1. ScTaO4 (Pnc2), -1.6% uniaxial strain along [001]: HSE06+D3(BJ) calculated lowest direct band-gap energy E_dir 5.234 eV
2. Y2MgZrO6 (P21/c): PBE (remark: doubtful) harmonic average of the effective mass of holes over crystal directions 1.301 m_0
3. Mg₂YVO₆ (Cmcm): PBE+U ΔHf -3.0 eV atom⁻¹
4. CuNi4FeS8 (F-43m), +2% uniaxial strain along [111]: PBEsol lattice constant a 9.349 Å, density 4.965 g/cc, mean NN distance 2.185 Å, minimum first-shell distance around Ni 2.244 Å, longest Ni bond length in the first coordination shell 2.277 Å, mean strain normal to the load axis -0.703 %
5. 2H-gold: PBEsol+D3(BJ) wavenumber of the lowest-lying optical phonon at the Brillouin zone centre (negative if imaginary) 44.53 cm⁻¹
6. Ga₂GeSiO₇ (Cm): r2SCAN ΔHf -2.2 eV atom⁻¹
7. HfVO₄ (P4̄m2): SCAN largest single-site spin moment (m_max) 1.103 Bohr magnetons
8. Ba₂ZrSnO₆ (P4/mmm): MACE-MPA-0 (machine-learned potential) Hill-averaged shear modulus GH 82.98 GPa, VRH Young's modulus 207.5 GPa, elastic tensor component C11 250.3 GPa, elastic tensor component C12 91.16 GPa, elastic tensor component C13 77.96 GPa, elastic tensor component C33 251.9 GPa
9. SnSi₅Ge₆ (Pmm2), -1.5% uniaxial strain along [010]: GFN1-xTB (tight binding) average volume per atom 24 Å^3/atom
10. ScCuSi (P-62m): PBEsol near-Fermi-level density of states (DOS, window half-width ≈ 0.2 eV) 0.199 states/eV per atom
11. tin selenide, sheet: PBE (remark: without LO-TO splitting) highest optical phonon frequency at Γ 193 cm⁻¹
12. ordered Mg₀.₇₅Zn₀.₂₅O (Cmmm): PET-OMAD-S (machine-learned potential) Hill-averaged shear modulus GH 107.2 GPa, VRH Young's modulus 266.1 GPa, relative energy E_rel (reference: Pm3̄m structure) 3.83 meV/atom
13. ordered Cd₀.₇₅Hg₀.₂₅O (Pm3̄m): PBE+U near-Fermi-level density of states (DOS, window half-width ≈ 0.4 eV) 0.090 states/eV per atom
14. cubic barium fluoride, +1.6% uniaxial strain along [111]: PBE (remark: doubtful) lattice constant a 6.252 Å, mean NN distance 2.699 Å, minimum first-shell distance around Ba 2.699 Å [measured: unstrained BaF2 (Fm-3m): a = 6.2 Å (298 K)]
15. Ca3La3Sn2 (Pmmm), -3% biaxial strain in the (001) plane: PBEsol calculated bandgap energy 0.0 eV
16. La2AuGe3Si3 (Amm2): PBE near-Fermi-level density of states (DOS, window half-width ≈ 0.2 eV) 0.312 states/eV per atom
17. ordered Hf₀.₂₅Zr₀.₇₅S₂ (P4̄m2): PBE calculated lowest direct band-gap energy E_dir 0.835 eV
18. NbWSe₄, sheet: PBE ΔHf -0.7 eV atom⁻¹
19. CuAlW₂O₈ (P2), on the lattice of CuGaW2O8: HSE06 calculated bandgap energy 1.6 eV
20. MoSeTe, sheet, +1.5% biaxial strain in its plane: rSCAN (remark: doubtful) electron affinity χ 5.0 eV
21. LiScCoH₅ (P4/nmm), +3% biaxial strain in the (001) plane: PBE lattice strain Δd/d0 of the (001) planes -1.195 %
22. MgCdHgSe₃ (P3m1): GW (G₀W₀@PBEsol) calculated bandgap energy 0.8 eV
23. In3GaTe4 (P3m1): CHGNet 0.3.0+D3(BJ) (machine-learned potential) (remark: doubtful: it relaxed to a cell whose proportions differ from the given one's by over 8%) average volume per atom 34 Å^3/atom
24. AgAl3 (P-6m2): WC wavenumber of the lowest-lying optical phonon at the Brillouin zone centre (negative if imaginary) 89.40 cm⁻¹
25. CdSn₅O₆ (Cmm2): LDA ΔHf -1.3 eV atom⁻¹
26. ordered Ge₀.₅Si₀.₅C (P6̄m2), at 4 GPa: rev-vdW-DF2 volumetric strain -9.745 %
27. TiTaGe2 (R-3m): MACE-MPA-0 (machine-learned potential) elastic tensor component C44 106.4 GPa, Poisson's ratio νH in the Hill approximation 0.314, polycrystalline longitudinal sound velocity 4.990 km/s, shear sound speed (polycrystalline) 2.600 km/s, Debye temperature ΘD from the average sound velocity 334.9 K
28. SnSi5C6 (P3m1): PBE harmonic average of the effective mass of holes over crystal directions 0.616 m_0, Hill-averaged shear modulus GH 155.4 GPa, VRH Young's modulus 367.0 GPa, elastic tensor component C11 417.8 GPa, elastic tensor component C12 94.99 GPa
29. In₃GaSe₂S₂ (P3m1): PBEsol+D3(BJ)+SOC harmonic average of the effective mass of holes over crystal directions 0.176 m_0
30. ordered NiGe₀.₂₅Si₀.₇₅ (Pm): optB86b-vdW (remark: doubtful: it includes the strain energy of another functional's geometry) ΔHf -0.4 eV atom⁻¹
31. W4Mo2Ir3Ag3 (Pm): PET-OMAD-S (machine-learned potential) wavenumber of the lowest-lying optical phonon at the Brillouin zone centre (negative if imaginary) 79.10 cm⁻¹
32. BiOBr (Pnma): r2SCAN+D3(BJ) harmonic average of the effective mass of holes over crystal directions 1.052 m_0